DFT (r2SCAN) run on Co1 Fe1 Mn1 Ti1(110) slab (space group No. 216), film 8.1 angstroms in thickness (remark: doubtful) finished: total magnetic moment per atom = 1.4 μB/atom
hybrid DFT (HSE06) run on Cu2 Pd1 Sn2(11-20) slab (space group No. 187), film 4.4 angstroms in thickness finished: density of electronic states g(E) within roughly 0.2 eV on either side of the Fermi level = 0.308 states/eV per atom
DFT (r2SCAN) run on full-Heusler HfNi2Sn (space group Fm-3m), W substituting for Hf, 1 in 8 (remark: doubtful) finished: substitutional energy = 2.7 eV
WC run on Al2 Ti1 V1 (space group No. 123) (remark: doubtful: it includes the strain energy of another functional's geometry) finished: E_form = -0.3 eV/atom
hybrid DFT (HSE06) run on Ca2NH (space group R-3m), (11-20) surface, 14.1 Å film finished: vertical distance between the film's topmost and bottommost nuclei = 12.23 Å, minimum distance between any two atoms = 2.255 Å
DFT-PBEsol run on C4 Hf1 Mo1 Nb2 (space group No. 12) finished: lowest zone-center optical phonon frequency (negative if imaginary) = 51.29 1/cm
r2SCAN+D3(BJ)-ATM run on Nb1 Sn1 Zr1(001) slab (space group No. 139), film 15.4 angstroms in thickness finished: density of electronic states g(E) within roughly 0.2 eV on either side of the Fermi level = 0.614 states/eV per atom
DFT (LDA) run on Pt1 Rh3(0001) slab (space group No. 194), film 8.8 angstroms in thickness (remark: doubtful: it includes the strain energy of another functional's geometry) finished: E_surf = 2.4 J/m^2
r2SCAN+rVV10 run on CoTeO3 (space group Pnma), (001) surface, 5.3 Å film (remark: not the ground state) finished: highest spin moment of any atom = 2.554 Bohr magnetons
hybrid DFT (HSE06) run on Cr1 N6 Nb1 W4 (space group No. 187), neutral V(W) center (site 2 of 2), 48-atom supercell (remark: not the ground state) finished: density of electronic states g(E) within roughly 0.4 eV on either side of the Fermi level = 0.318 states/eV per atom, spin polarisation in the vicinity of the Fermi level = -3.06 %, net spin magnetisation per cell = 11.1 Bohr magnetons, highest spin moment of any atom = 2.683 Bohr magnetons
rev-vdW-DF2 run on Sc2InS (space group R3m), (11-20) surface, 8.8 Å film (remark: doubtful: it includes the strain energy of another functional's geometry) finished: E_surf = 1.2 J/m^2
r2SCAN+SOC run on C1 N5 Nb1 Zr5 (space group No. 123), Ta(Nb) center, 1/4 substitution finished: density of electronic states g(E) within roughly 0.4 eV on either side of the Fermi level = 0.278 states/eV per atom